Calculated properties

Calculations on magnesium cadmium selenide (Mg$_{2}$CdSe$_{3}$) in Cmc2$_{1}$, #36 with r²SCAN+rVV10 yield a density of 4.11 g/cm³, an energy above competing phases of 14 meV/atom and a cohesive energy of 3.39 eV/atom.
Calculations on Li8Te2O9 in P-1 with r²SCAN yield a density of 3.76 g/cm³, an energy above competing phases of 55 meV/atom and a cohesive energy of 4.10 eV/atom.
Calculations on the (21-30) Ni2In-type Zr$_{2}$Al surface with r²SCAN+rVV10 yield a work function of 3.9 eV.
Calculations on tantalum nitride (Ta$_{4}$N$_{5}$) in I4/m, #87 (species: O2) with r²SCAN yield an energy given off on taking up O2 of 7.64 eV per molecule and a mass that the first step takes up as O2 of 5.0 %.
With PBEsol, we obtain for tantalum nitride (Ta$_{5}$N$_{6}$) in P6$_{3}$/mcm, #193 a density of 13.73 g/cm³, an energy above competing phases of -18 meV/atom and a states at Fermi level of 0.36 per eV per atom.
With HSE06, we obtain for 4H-BaMnO$_{3}$ a theoretical band gap of 3.4 eV.
Calculations on ZrSb2 in Pnma with r²SCAN yield a density of 7.63 g/cm³, an energy above competing phases of 7 meV/atom, a cohesive energy of 4.22 eV/atom and a states at Fermi level of 0.18 per eV per atom.
Calculations on Sc$_{3}$Cu$_{4}$Ga$_{4}$ intermetallic in Immm, #71 with r²SCAN yield a volume of 16 Å³ per atom.
With r²SCAN, we obtain for copper vanadium sulfide (Cu$_{3}$VS$_{4}$) in I-42m, #121 a formation energy of -0.6 eV per atom.
Calculations on strontium magnesium titanium oxide (Sr$_{2}$MgTi$_{3}$O$_{9}$) in P4/mmm, #123 with HSE06 yield a theoretical least direct gap of 3.80 eV and a theoretical band gap with spin-orbit coupling of 3.37 eV.
With r²SCAN+U, we obtain for CoTiAs2O6 in C2/c a shear modulus of 35 GPa and a Young's modulus of 88 GPa.
Calculations on ordered Cd$_{0.2}$Zn$_{0.8}$Se in I-4m2, #119 with HSE06 with spin-orbit coupling where it matters, averaged at 300 K, over all directions yield a mean hole mass in HSE06 of 0.70 mₑ.
With r²SCAN+rVV10, we obtain for the (100) surface of LaBi in Fm-3m a surface energy of 0.6 J/m².
Calculations on the (112) surface of Ho$_{5}$Tl$_{2}$Ga intermetallic in I4/mcm, #140 with r²SCAN yield a surface energy of 1.1 J/m².
Calculations on the (211) surface of La$_{3}$Ag$_{3}$Bi$_{4}$ intermetallic in I-43d, #220 with r²SCAN (remark: may be polar) yield a surface energy of 0.9 J/m².
With r²SCAN+U+rVV10, we obtain for rubidium potassium manganese chloride (RbKMnCl$_{4}$) in P2$_{1}$/m, #11 (remark: the magnetic order is undecided) a net magnetic moment of 0.0 μB per atom.
Calculations on the (012) surface of zirconium cobalt arsenide (Zr$_{2}$CoAs) in P2$_{1}$/m, #11 with r²SCAN yield a work function of 3.8 eV.
With DD-RSH-CAM with spin-orbit coupling, we obtain for ordered ZnSe$_{0.2}$S$_{0.8}$ in I-4, #82 a theoretical band gap of 3.8 eV.
Calculations on LiFeGe$_{2}$O$_{6}$ in C2/c, #15 with r²SCAN+U yield a theoretical least direct gap of 2.98 eV.
With r²SCAN+U, we obtain for strontium nickel iridium oxide (Sr$_{16}$Ni$_{15}$IrO$_{48}$) in P-1, #2 a density of 5.57 g/cm³ and an energy above competing phases of 33 meV/atom.
With r²SCAN, we obtain for Ti8Sn4ON3 in P-3m1 a theoretical band gap of 0.0 eV.
With G0W0 from r²SCAN, we obtain for zinc indium tin phosphide (ZnIn$_{2}$SnP$_{4}$) in I-42m, #121 (start: r²SCAN) a least direct gap by G0W0 from r2SCAN of 1.47 eV and an excess of the least direct gap over the band gap by G0W0 from r2SCAN of 0.00 eV.
With r²SCAN, we obtain for the point defect P$_{i}$ in nickel gallium boride (Ni$_{9}$GaB$_{8}$) in Cmcm, #63 a change of the cell's net moment with one P atom added of 0.00 μB.
Calculations on Yb3PbO in Pm-3m with r²SCAN yield a bulk modulus of 66 GPa.